Calculated properties

Crystal & Space group & System & Theory & Remark & Result \\
\hline
ordered Hf0.5Zr0.5O2 & Pc & Al_Hf defect, polar orthorhombic phase, Hf and Zr in alternate (001) planes, charge 0, spin 1/2, about C1 symmetry, nucleus: O with 1 Al at 1.97 Å, 1 Zr at 2.40 Å and 1 Hf at 2.44 Å, with the most spin & PBEsol on HSE06 geometries & a lower, rearranged state exists & isotropic hyperfine parameter a for ¹⁷O -26.9 MHz; A_dip(¹⁷O) (A∥ = A_iso + 2A_dip) -92.2 MHz; ¹⁷O quadrupolar coupling constant CQ -9.04 MHz; net unpaired spin inside the atomic Voronoi polyhedron 0.619 electrons \\
unsupported 8-cation-layer HfO2 (001) slab cleaved from the monoclinic P21/c phase & - & bare surfaces & r2SCAN+rVV10 & this method missed its lab check & interlayer relaxation between cation layers 1 and 2 relative to the bulk (numbered from the surface, averaged over both faces) 1.4 %; interlayer relaxation between cation layers 2 and 3 relative to the bulk (numbered from the surface, averaged over both faces) 1.0 %; interlayer relaxation between cation layers 3 and 4 relative to the bulk (numbered from the surface, averaged over both faces) 0.6 %; interlayer relaxation between cation layers 4 and 5 relative to the bulk (numbered from the surface, averaged over both faces) 0.4 % \\
gas-phase DEA channel TaCl2(OH) + e⁻ → TaCl2⁻ + OH & - & - & CCSD(T)//ωB97X-D3(BJ) & not checked against measurements; a ground state's spin is unsure & thermodynamic energy threshold E_thr at 0 K 3.82 eV \\
gas-phase dissociative electron attachment e⁻ + ZrCl4(PMe3) → ZrCl3(PMe3) + Cl⁻ & - & - & B2GP-PLYP-D3(BJ)//ωB97X-D3(BJ) & not checked against measurements & thermodynamic energy threshold E_thr at 0 K 1.25 eV \\
tungsten (W) & Im-3m & dissolved Li & r2SCAN & this method missed its lab check on differences between solutes & equilibrium Ea for diffusion via vacancies, from the ground-state site 5.45 eV \\
a-InGaZnO4 cooled at a rate of 3 × 10¹² K/s & - & Ga atom (bonded to 4 O; 3.84 Å from the defect) at interstitial H (charge -1; as H on metal; nearest metals Zn at 1.8 Å, Zn at 2.0 Å, Ga at 2.0 Å, Ga at 2.8 Å and Zn at 3.1 Å) & r2SCAN & not checked against measurements; a learned potential made the glass; usually not the lowest form at this charge; without the cell's charged background, about 0.2 eV higher per unit of positive charge; with the core hole its sign may differ & initial-state Ga 1s core-level binding energy shift relative to the Ga average in the defect-free film -0.20 eV; Ga 1s binding energy shift in the initial-state approximation, relative to the same atom without the defect -0.05 eV \\
rutile TiO2 with 2 Al_Ti and 1 V_O per 16-f.u. cell & - & lowest arrangement found, (100) film at -1% biaxial strain, space group Cm, the ideal rutile cell's axes & PBEsol & not checked against measurements; the rutile cell can't hold a distortion that may lower it; undoped rutile TiO2 comes out much too soft; includes local shifts around the defects & average polar displacement of Ti along a 0.036 Å; average polar shift of Ti in the b direction 0.034 Å; mean polar displacement Δ_Ti along c 0.000 Å \\
titanium carbide (TiC) & Fm-3m & silicon diffusion by exchange with a vacancy, C-site substitutional–vacancy pair, vacancy also on the C site & r2SCAN & this method missed its lab check & Ea for diffusion at constant cv 2.11 eV \\
pristine Ru(0001) compared to a-SiO2 with a surface OH density of 4.1 per nm² & - & initial uptake of bis(cyclopentadienyl)ruthenium after the inhibitor aniline (100 Pa; a layer with a one-molecule gap in each cell wherever it stays), gas-phase precursor at a pressure of 10 Pa & transition-state theory on rev-vdW-DF2//r2SCAN+rVV10 (no better than guessing on published processes) & this method missed its lab check on sticking probabilities; first steps on ideal surfaces, not a film's selectivity; one patch of a glass that a learned potential made; the slab has a lower form; this approach missed its lab check on selectivity; uptake on Ru(0001) may be too high & log10(R_Ru(0001)/R_SiO2) for uptake at 150 °C 18.1; log10(R_Ru(0001)/R_SiO2) for uptake at 250 °C 14.6; log10(R_Ru(0001)/R_SiO2) for uptake at 350 °C 12.2 \\
gaseous WCl2(NH2) & - & name: amidodichlorotungsten & B2GP-PLYP-D3(BJ)//ωB97X-D3(BJ) & not checked against measurements & vertical ionization energy 7.87 eV; EA_v 1.04 eV \\
vacancy-compensated Be-doped Pca2₁ ZrO2, Be on 3.12% of cation sites and vacancies on 1.56% of O sites & - & at zero stress, single quasirandom Zr31BeO63 supercell without domain walls, tensor axes: 1 long axis, 3 along P (P = 0 in fluorite) & r2SCAN+rVV10 & not checked against measurements & piezoelectric stress coefficient e33 -2.13 C m⁻²; piezoelectric stress coefficient e31 -1.54 C m⁻²; piezoelectric stress coefficient e32 -2.06 C m⁻²; piezoelectric stress coefficient e15 -0.09 C m⁻²; piezoelectric stress coefficient e24 0.70 C m⁻² \\
gaseous SeCl(OEt) & - & name: chloro(ethoxo)selenium & binary-encounter-Bethe (BEB) theory on Hartree-Fock orbitals with an ωB97M-V threshold & not checked against measurements & total electron ionization cross section at 10 eV 0.232 Å²; total electron ionization cross section at 12 eV 0.657 Å²; total electron ionization cross section at 15 eV 1.83 Å²; total electron ionization cross section at 20 eV 4.73 Å²; total electron ionization cross section at 30 eV 8.99 Å²; total electron ionization cross section at 50 eV 12.6 Å² \\
H_i in a-Ga-Zn-O (Ga:Zn = 2:1) & - & sample #7, 168 atoms & HSE06 (relaxed in HSE06) + transition-state theory with r2SCAN prefactors & a learned potential made the glass; the activation energy is too high, to judge by measurements & log10 of the defect diffusion coefficient in cm²/s for charge state +1 at 100 °C -17.1; log10 of the defect diffusion coefficient in cm²/s for charge state +1 at 200 °C -13.9; log10 of the defect diffusion coefficient in cm²/s for charge state +1 at 300 °C -11.8; log10 of the defect diffusion coefficient in cm²/s for charge state +1 at 400 °C -10.2 \\
gas-phase reaction AsH2Ph → AsH + C6H6 & - & - & ωB97M(2)//PBE0-D3(BJ) & not checked against measurements; the program warned about an electronic state; the products need a change of spin & single-step barrier height in enthalpy at 298 K 190.0 kJ mol⁻¹ \\
van der Waals stack of 3 WS2 monolayers in an AbA–BaB–AbA arrangement & - & stacking listed bottom to top, anions in uppercase & HSE06 on r2SCAN+rVV10 geometries & not checked against measurements & E_VBM(Γ) − E_vac (top side) -5.617 eV; layer 1 contribution to the VBM (layers counted from the bottom) 21 %; layer 2 contribution to the VBM (layers counted from the bottom) 58 %; layer 3 contribution to the VBM (layers counted from the bottom) 21 %; conduction band minimum at K relative to the top vacuum level -3.807 eV; layer-projected weight of the conduction band minimum (CBM) on layer 1 from the bottom 0.00 % \\
t-Hf0.5Zr0.5O2:Be (P42/nmc) with 3.12% Be on the cation sublattice and 1.56% charge-compensating V_O on the O sublattice & - & lattice-matched to the polar phase's (111) plane under +2% biaxial strain, own minimum-energy orientation, cation disorder from a single Zr16Hf15BeO63 SQS & PBEsol & not checked against measurements; the tetragonal cell is distorted, and is tetragonal only on average & shortest pseudocubic lattice parameter 5.070 Å; intermediate pseudocubic lattice parameter 5.123 Å; maximum pseudocubic lattice parameter 5.182 Å \\